Computed values

With vdW-DF2, we obtain for InCl$_{3}$ adsorbed on the clean Mo(110) surface (coverage 0.89 per nm², reacted: split into In (on Mo) and 3 × Cl (on Mo), 3 In-Cl bonds opened) a shortest bond from adsorbate Cl to surface Mo of 2.57 Å.